First-principles data

At the derived from G₀W₀@r2SCAN level, LuCdCCl (space group P-3m1) (start: r²SCAN) shows a calculated absolute difference between the G0W0 band gap and 2.3 eV of 0.05 eV.
At the derived from G₀W₀@r2SCAN level, ordered In$_{0.5}$Ga$_{0.5}$Se$_{0.5}$S$_{0.5}$ (space group P-3m1) shows a calculated absolute difference between the G0W0 band gap and 2.3 eV of 0.45 eV.
At the derived from G₀W₀@r2SCAN level, CsPt$_{2}$S$_{3}$ (space group R-3m) (start: r²SCAN) shows a calculated absolute difference between the G0W0 band gap and 2.3 eV of 0.07 eV.
At the derived from G₀W₀@r2SCAN level, wurtzite ZnTe (space group P63mc) (start: r²SCAN) shows a calculated absolute difference between the G0W0 band gap and 2.3 eV of 0.33 eV.